Simulation summary

- Al<sub>4</sub>NP<sub>2</sub>As [R3m], at 6 GPa: DFT-HSE06 computed minimum direct energy gap 0.592 eV
- ordered Cd<sub>0.2</sub>Zn<sub>0.8</sub>S<sub>0.8</sub>Se<sub>0.2</sub> [Imm2], cell parameters taken from MgZn<sub>4</sub>S<sub>4</sub>Se: DFT-r2SCAN computed minimum direct energy gap 2.149 eV
- Ba<sub>3</sub>Sc<sub>4</sub>O<sub>9</sub> [R-3], +4.5% (11-20) biaxial strain, out-of-plane dimension fixed: DD-r2SCANH computed minimum direct energy gap 5.809 eV
- Ba<sub>2</sub>YO<sub>3</sub>F [P4/nmm]: DFT-r2SCAN computed minimum direct energy gap 3.878 eV
- ordered Al<sub>2</sub>S<sub>2</sub>Te<sub>0.5</sub>Se<sub>0.5</sub> [Cm], under biaxial strain of -4.5% in the (100) plane: HSE06+D3(BJ) computed minimum direct energy gap 1.590 eV, energy difference ΔE with respect to the unstrained lattice 48.65 meV per atom, mean in-plane normal stress in the tension-positive convention -8.742 GPa
- ordered Sn<sub>0.5</sub>Ge<sub>0.5</sub>O<sub>2</sub> [I-4m2], under biaxial strain of -1.6% in the (001) plane: DFT-HSE06 computed minimum direct energy gap 3.844 eV
- Cs<sub>2</sub>Li<sub>2</sub>SnO<sub>4</sub> [C2/m], cell parameters taken from Rb<sub>2</sub>Li<sub>2</sub>SnO<sub>4</sub>: DFT-HSE06 computed minimum direct energy gap 4.948 eV
- Hf2SnS4Se2 [P-3m1], +1.8% shear strain between [0001] and [1-100]: DD-r2SCANH computed minimum direct energy gap 2.009 eV